First-principles data

Calculations on the decomposition of surface-bound RhCl(PF₃) to surface-bound Rh(PF₃) and chlorine adatom on Rh(211) with harmonic transition-state theory on r2SCAN+rVV10//rev-vdW-DF2 (remark: the same calculation in rev-vdW-DF2 missed its lab check on barriers; the slab's lower magnetic state isn't used) yield a log₁₀ of the forward rate constant kf (s⁻¹) at 200 °C of 12.4, a log₁₀ of the forward rate constant kf (s⁻¹) at 300 °C of 12.4, a log₁₀ of the forward rate constant kf (s⁻¹) at 400 °C of 12.4 and a log10(k_rev/s⁻¹) at 300 °C, per site at unit coverages of 10.9.

Calculations on the reaction star-C4* → CCC* + C* on Al/Ni-terminated NiAl(110) (star-C4: three bare carbon atoms around a fourth) with harmonic transition-state theory on RPBE//rev-vdW-DF2 yield a log₁₀ of the forward rate constant kf (s⁻¹) at 200 °C of 4.7, a log₁₀ of the forward rate constant kf (s⁻¹) at 300 °C of 6.2, a log₁₀ of the forward rate constant kf (s⁻¹) at 400 °C of 7.3 and a log10(k_rev/s⁻¹) at 300 °C, per site at unit coverages of -4.4.

With harmonic transition-state theory on optB88-vdW//rev-vdW-DF2, we obtain for the surface reaction Ti(NH₃)F_ads → Ti(NH₂)F_ads + H_ads on TiN(100), N/Ti termination (remark: the same calculation in rev-vdW-DF2 missed its lab check on barriers) a log₁₀ of the forward rate constant kf (s⁻¹) at 200 °C of 8.5, a log₁₀ of the forward rate constant kf (s⁻¹) at 300 °C of 9.1, a log₁₀ of the forward rate constant kf (s⁻¹) at 400 °C of 9.6 and a log10(k_rev/s⁻¹) at 300 °C, per site at unit coverages of 0.6.

Calculations on splitting of Al(CH₃)₂* into co-products Al(CH₃)* and CH₃* on the (111) face of copper with harmonic transition-state theory on r2SCAN+rVV10//rev-vdW-DF2 (remark: the same calculation in rev-vdW-DF2 missed its lab check on barriers) yield a log₁₀ of the forward rate constant kf (s⁻¹) at 200 °C of 6.5, a log₁₀ of the forward rate constant kf (s⁻¹) at 300 °C of 7.4, a log₁₀ of the forward rate constant kf (s⁻¹) at 400 °C of 8.0 and a log10(k_rev/s⁻¹) at 300 °C, per site at unit coverages of 9.2.

With harmonic transition-state theory on RPBE//rev-vdW-DF2, we obtain for MoO₂F(ads) → MoO₂(ads) + F(ads) on Mo(110) at a C precoverage of 7.1 nm⁻² (1.12 nm² cell) (remark: the surface itself rearranges; the layer has a lower arrangement that the search missed; the barrier may be too high, as the path starts above the reactants' lowest state; the search may have missed a lower arrangement of the layer; may include a further rebuilding of the surface; DFT didn't follow the whole path) a log₁₀ of the forward rate constant kf (s⁻¹) at 200 °C of 2.4, a log₁₀ of the forward rate constant kf (s⁻¹) at 300 °C of 4.1 and a log₁₀ of the forward rate constant kf (s⁻¹) at 400 °C of 5.3.

With harmonic transition-state theory on rev-vdW-DF2, we obtain for the reaction Al(CH3)3* + RuCl4* → Al(CH3)3Cl* + RuCl3* on Ru(0001) (remark: this method missed its lab check on barriers; only an estimate, as no saddle converged) a common logarithm of the rate constant of the forward reaction in s⁻¹ per site, at 200 °C and unit coverages of 10.8, a common logarithm of the rate constant of the forward reaction in s⁻¹ per site, at 300 °C and unit coverages of 11.2 and a common logarithm of the rate constant of the forward reaction in s⁻¹ per site, at 400 °C and unit coverages of 11.4.

With harmonic transition-state theory on r2SCAN+rVV10//rev-vdW-DF2, we obtain for the reaction RhCp(CO)* → Rh(Cp)* + CO* on Al/Rh-terminated RhAl(110) (remark: the same calculation in rev-vdW-DF2 missed its lab check on barriers) a log₁₀ of the forward rate constant kf (s⁻¹) at 200 °C of 7.6, a log₁₀ of the forward rate constant kf (s⁻¹) at 300 °C of 8.5, a log₁₀ of the forward rate constant kf (s⁻¹) at 400 °C of 9.2 and a log10(k_rev/s⁻¹) at 300 °C, per site at unit coverages of 7.3.

With harmonic transition-state theory on RPBE//rev-vdW-DF2, we obtain for the surface reaction SiH₃_ads → SiH₂_ads + H_ads on CoSi(100), Co/Si termination a log₁₀ of the forward rate constant kf (s⁻¹) at 200 °C of 11.8, a log₁₀ of the forward rate constant kf (s⁻¹) at 300 °C of 12.1, a log₁₀ of the forward rate constant kf (s⁻¹) at 400 °C of 12.3 and a log10(k_rev/s⁻¹) at 300 °C, per site at unit coverages of 12.4.

Calculations on the conversion of MoO(OH)Br₂* and H* into MoOBr₂* and H₂O* over the silicon-terminated (101̄1) facet of hexagonal MoSi₂ with harmonic transition-state theory on RPBE//rev-vdW-DF2 (remark: only an estimate, as no saddle converged) yield a common logarithm of the rate constant of the forward reaction in s⁻¹ per site, at 200 °C and unit coverages of 0.7, a common logarithm of the rate constant of the forward reaction in s⁻¹ per site, at 300 °C and unit coverages of 2.8, a common logarithm of the rate constant of the forward reaction in s⁻¹ per site, at 400 °C and unit coverages of 4.3 and a log10(k_rev/s⁻¹) at 300 °C, per site at unit coverages of 4.3.

With harmonic transition-state theory on RPBE//rev-vdW-DF2, we obtain for the elementary step *Al(acac)(CH₃)₂ → *Al(CH₃)₂ + *acac on IrAl(110) (Al/Ir-terminated) (acac: acetylacetonate) (remark: a bond is so stretched that an adsorbate may be little more than its pieces; the saddle has no imaginary mode on a rigid slab; the barrier may be far too high, as the path may not begin at the reactant's lowest pose; DFT didn't follow the whole path; the reactant is unbound in this method, so this means little) a log₁₀ of the forward rate constant kf (s⁻¹) at 200 °C of 2.0, a log₁₀ of the forward rate constant kf (s⁻¹) at 300 °C of 4.2 and a log₁₀ of the forward rate constant kf (s⁻¹) at 400 °C of 5.7.

Calculations on the reaction PF* → F* + P* on Co(0001) with harmonic transition-state theory on rev-vdW-DF2 (remark: this method missed its lab check on barriers) yield a log₁₀ of the forward rate constant kf (s⁻¹) at 200 °C of 5.2, a log₁₀ of the forward rate constant kf (s⁻¹) at 300 °C of 6.6, a log₁₀ of the forward rate constant kf (s⁻¹) at 400 °C of 7.6 and a log10(k_rev/s⁻¹) at 300 °C, per site at unit coverages of 5.5.

Calculations on the reaction CH3NCH2* → CH3NCH* + H* on Mo/N-terminated β-Mo2N(001) with harmonic transition-state theory on RPBE//rev-vdW-DF2 yield a log₁₀ of the forward rate constant kf (s⁻¹) at 200 °C of 9.9, a log₁₀ of the forward rate constant kf (s⁻¹) at 300 °C of 10.5, a log₁₀ of the forward rate constant kf (s⁻¹) at 400 °C of 10.9, a log10(k_rev/s⁻¹) at 300 °C, per site at unit coverages of 8.9 and a log10 of the reactive sticking probability at 300 °C of 0.0.

With harmonic transition-state theory on rev-vdW-DF2, we obtain for the reaction Ti(cyclo[CCHCHCHCH])(N(CH3)2)3* → Ti(N(CH3)2)3* + cyclo[CCHCHCHCH]* on Al-terminated Al3Ti(110) (remark: this method missed its lab check on barriers; the barrier may be too low, as DFT didn't follow the whole path) a log₁₀ of the forward rate constant kf (s⁻¹) at 200 °C of 6.4, a log₁₀ of the forward rate constant kf (s⁻¹) at 300 °C of 7.4, a log₁₀ of the forward rate constant kf (s⁻¹) at 400 °C of 8.1 and a log10(k_rev/s⁻¹) at 300 °C, per site at unit coverages of 3.2.

With harmonic transition-state theory on rev-vdW-DF2, we obtain for the reaction O2* → 2 O* on Al/Co-terminated CoAl(110) (remark: this method missed its lab check on barriers; it probably has a faster way to split) a log₁₀ of the forward rate constant kf (s⁻¹) at 200 °C of 12.9, a log₁₀ of the forward rate constant kf (s⁻¹) at 300 °C of 13.0, a log₁₀ of the forward rate constant kf (s⁻¹) at 400 °C of 13.0, a log10(k_rev/s⁻¹) at 300 °C, per site at unit coverages of -22.7 and a log10 of the reactive sticking probability at 300 °C of 0.0.

With harmonic transition-state theory on rev-vdW-DF2, we obtain for the reaction AlCpI* → Al(Cp)* + I* on Al-terminated γ-TiAl(110) (remark: this method missed its lab check on barriers) a log₁₀ of the forward rate constant kf (s⁻¹) at 200 °C of 11.6, a log₁₀ of the forward rate constant kf (s⁻¹) at 300 °C of 11.8, a log₁₀ of the forward rate constant kf (s⁻¹) at 400 °C of 11.9 and a log10(k_rev/s⁻¹) at 300 °C, per site at unit coverages of 12.4.

With harmonic transition-state theory on rev-vdW-DF2, we obtain for the cyclo[CCHCHCHCH](a) → cyclo[CCCHCHCH](a) + H(a) step on a RuAl(100) slab with Al termination (remark: this method missed its lab check on barriers) a log₁₀ of the forward rate constant kf (s⁻¹) at 200 °C of -3.2, a log₁₀ of the forward rate constant kf (s⁻¹) at 300 °C of -0.4, a log₁₀ of the forward rate constant kf (s⁻¹) at 400 °C of 1.6 and a log10(k_rev/s⁻¹) at 300 °C, per site at unit coverages of -0.9.

Calculations on the reaction Ir(Me-amd)(CO)2* + H* → Ir(CO)2* + HMe-amd* on Ir(111) (HMe-amd: N,N'-dimethylacetamidine, Me-amd: N,N'-dimethylacetamidinate) with harmonic transition-state theory on rev-vdW-DF2 (remark: this method missed its lab check on barriers; DFT didn't follow the whole path) yield a common logarithm of the rate constant of the forward reaction in s⁻¹ per site, at 200 °C and unit coverages of -1.6, a common logarithm of the rate constant of the forward reaction in s⁻¹ per site, at 300 °C and unit coverages of 0.3, a common logarithm of the rate constant of the forward reaction in s⁻¹ per site, at 400 °C and unit coverages of 1.7 and a log10(k_rev/s⁻¹) at 300 °C, per site at unit coverages of 4.1.

With harmonic transition-state theory on optB88-vdW//rev-vdW-DF2, we obtain for cleavage of hydrogen from surface-bound NH₂, with NH and H both staying adsorbed, on C54-TiSi₂(111) terminated by silicon (remark: the same calculation in rev-vdW-DF2 missed its lab check on barriers) a log₁₀ of the forward rate constant kf (s⁻¹) at 200 °C of 2.8, a log₁₀ of the forward rate constant kf (s⁻¹) at 300 °C of 4.6, a log₁₀ of the forward rate constant kf (s⁻¹) at 400 °C of 5.9 and a log10(k_rev/s⁻¹) at 300 °C, per site at unit coverages of 3.8.

With harmonic transition-state theory on rev-vdW-DF2, we obtain for the reaction Sc(acac)* → Sc* + acac* on Sc/Si-terminated ScSi(010) (axes c < a < b) (acac: acetylacetonate) (remark: this method missed its lab check on barriers; the program warned about an electronic state) a log₁₀ of the forward rate constant kf (s⁻¹) at 200 °C of -12.6, a log₁₀ of the forward rate constant kf (s⁻¹) at 300 °C of -8.0, a log₁₀ of the forward rate constant kf (s⁻¹) at 400 °C of -4.7 and a log10(k_rev/s⁻¹) at 300 °C, per site at unit coverages of 11.0.

Calculations on the reaction Ni(acac)* + O* → Ni(CH3C(O)CHC(CH2)O)* + OH* on Ni(111) (acac: acetylacetonate) with harmonic transition-state theory on rev-vdW-DF2 (remark: this method missed its lab check on barriers; the barrier may be too low, as DFT didn't follow the whole path) yield a common logarithm of the rate constant of the forward reaction in s⁻¹ per site, at 200 °C and unit coverages of 4.2, a common logarithm of the rate constant of the forward reaction in s⁻¹ per site, at 300 °C and unit coverages of 5.5, a common logarithm of the rate constant of the forward reaction in s⁻¹ per site, at 400 °C and unit coverages of 6.4 and a log10(k_rev/s⁻¹) at 300 °C, per site at unit coverages of 5.5.

Calculations on the IrSi(011) surface step from Ir(CH₂CHCH₂)(CO)₃* + H* to Ir(CO)₃* + CH₃CHCH₂* (terminating layer Si, crystal axes b < a < c) with harmonic transition-state theory on optB88-vdW//rev-vdW-DF2 (remark: the same calculation in rev-vdW-DF2 missed its lab check on barriers; a much lower path may exist; DFT didn't follow the whole path) yield a common logarithm of the rate constant of the forward reaction in s⁻¹ per site, at 200 °C and unit coverages of -3.9, a common logarithm of the rate constant of the forward reaction in s⁻¹ per site, at 300 °C and unit coverages of -0.9, a common logarithm of the rate constant of the forward reaction in s⁻¹ per site, at 400 °C and unit coverages of 1.2 and a log10(k_rev/s⁻¹) at 300 °C, per site at unit coverages of -7.7.

Calculations on the dissociation of adsorbed SiF into adsorbed F and Si on the Ni/Si-terminated NiSi(111) surface with harmonic transition-state theory on rev-vdW-DF2 (remark: this method missed its lab check on barriers; the surface itself rearranges; only an estimate, as no saddle converged) yield a log₁₀ of the forward rate constant kf (s⁻¹) at 200 °C of 3.8, a log₁₀ of the forward rate constant kf (s⁻¹) at 300 °C of 5.4, a log₁₀ of the forward rate constant kf (s⁻¹) at 400 °C of 6.4 and a log10(k_rev/s⁻¹) at 300 °C, per site at unit coverages of 1.8.

With harmonic transition-state theory on r2SCAN+rVV10//rev-vdW-DF2, we obtain for the reaction ScCp2* → Sc(Cp)* + (Cp)* on Al/Sc-terminated Al3Sc(111) (remark: the same calculation in rev-vdW-DF2 missed its lab check on barriers) a log₁₀ of the forward rate constant kf (s⁻¹) at 200 °C of 5.9, a log₁₀ of the forward rate constant kf (s⁻¹) at 300 °C of 7.2, a log₁₀ of the forward rate constant kf (s⁻¹) at 400 °C of 8.1 and a log10(k_rev/s⁻¹) at 300 °C, per site at unit coverages of 6.0.

With harmonic transition-state theory on rev-vdW-DF2, we obtain for the reaction AlH2(N(CH3)3)* → AlH(N(CH3)3)* + H* on Al-terminated Al3Ta(110) (remark: this method missed its lab check on barriers; the saddle is mainly another motion than the bond's breaking) a log₁₀ of the forward rate constant kf (s⁻¹) at 200 °C of 6.9, a log₁₀ of the forward rate constant kf (s⁻¹) at 300 °C of 8.1 and a log₁₀ of the forward rate constant kf (s⁻¹) at 400 °C of 9.0.

Calculations on the reaction SiC* → C* + Si* on Ru/Si-terminated CsCl-type RuSi(110) with harmonic transition-state theory on r2SCAN+rVV10//rev-vdW-DF2 (remark: the same calculation in rev-vdW-DF2 missed its lab check on barriers) yield a log₁₀ of the forward rate constant kf (s⁻¹) at 200 °C of 7.3, a log₁₀ of the forward rate constant kf (s⁻¹) at 300 °C of 8.3, a log₁₀ of the forward rate constant kf (s⁻¹) at 400 °C of 8.9 and a log10(k_rev/s⁻¹) at 300 °C, per site at unit coverages of 9.7.

Calculations on SiBrI₃* → SiI₃* + Br* on the Si-terminated tetragonal WSi₂(112) surface with harmonic transition-state theory on RPBE//rev-vdW-DF2 (remark: an adsorbate has partly split; the barrier may be far too high, as the path may not begin at the reactant's lowest pose; the saddle is mainly another motion than the bond's breaking; further bonds break past the saddle) yield a log₁₀ of the forward rate constant kf (s⁻¹) at 200 °C of 3.0, a log₁₀ of the forward rate constant kf (s⁻¹) at 300 °C of 4.6 and a log₁₀ of the forward rate constant kf (s⁻¹) at 400 °C of 5.7.

With harmonic transition-state theory on rev-vdW-DF2, we obtain for the reaction cyclo[CH2CHCHCHCHCH]* → C6H6* + H* on Si-terminated Mo5Si3(110) (remark: this method missed its lab check on barriers) a log₁₀ of the forward rate constant kf (s⁻¹) at 200 °C of 5.3, a log₁₀ of the forward rate constant kf (s⁻¹) at 300 °C of 6.7, a log₁₀ of the forward rate constant kf (s⁻¹) at 400 °C of 7.7 and a log10(k_rev/s⁻¹) at 300 °C, per site at unit coverages of 4.5.

Calculations on the reaction CuCl* → Cu* + Cl* on Al-terminated θ-CuAl2(001) precovered with 15.7 Al per nm² (1.46 nm² cell) with harmonic transition-state theory on RPBE//rev-vdW-DF2 (remark: the surface itself rearranges; an adsorbed state may be short-lived; it may split as it lands) yield a log₁₀ of the forward rate constant kf (s⁻¹) at 200 °C of 11.9, a log₁₀ of the forward rate constant kf (s⁻¹) at 300 °C of 12.0 and a log₁₀ of the forward rate constant kf (s⁻¹) at 400 °C of 12.1.

With harmonic transition-state theory on rev-vdW-DF2, we obtain for TaBr₃_ads → TaBr₂_ads + Br_ads on silicon-terminated TaSi₂(101̄2) (remark: this method missed its lab check on barriers; the surface itself rearranges) a log₁₀ of the forward rate constant kf (s⁻¹) at 200 °C of 9.8, a log₁₀ of the forward rate constant kf (s⁻¹) at 300 °C of 10.3 and a log₁₀ of the forward rate constant kf (s⁻¹) at 400 °C of 10.6.

Calculations on SiCl₃CH₃* dissociation into CH₃* + SiCl₃* on the silicon-terminated (210) surface of HfSi (b < c < a setting) with harmonic transition-state theory on optB88-vdW//rev-vdW-DF2 (remark: the same calculation in rev-vdW-DF2 missed its lab check on barriers; only an estimate, as no saddle converged) yield a log₁₀ of the forward rate constant kf (s⁻¹) at 200 °C of 2.3, a log₁₀ of the forward rate constant kf (s⁻¹) at 300 °C of 3.9, a log₁₀ of the forward rate constant kf (s⁻¹) at 400 °C of 5.0, a log10(k_rev/s⁻¹) at 300 °C, per site at unit coverages of -1.0 and a log10 of the reactive sticking probability at 300 °C of -5.8.

With harmonic transition-state theory on r2SCAN+rVV10//rev-vdW-DF2, we obtain for the reaction cyclo[C(CH2CH3)(SiI)CHCHCHCH]* → (EtCp)* + SiI* on Ni-terminated δ-Ni2Si(100) (axes b < a < c) (remark: the same calculation in rev-vdW-DF2 missed its lab check on barriers; only an estimate, as no saddle converged) a log₁₀ of the forward rate constant kf (s⁻¹) at 200 °C of 6.2, a log₁₀ of the forward rate constant kf (s⁻¹) at 300 °C of 7.5 and a log₁₀ of the forward rate constant kf (s⁻¹) at 400 °C of 8.4.